First-principles data

We ran SevenNet-0 (machine-learned potential) on SnSiO4 (P63) and found that its heat of formation is -2.1 eV/atom.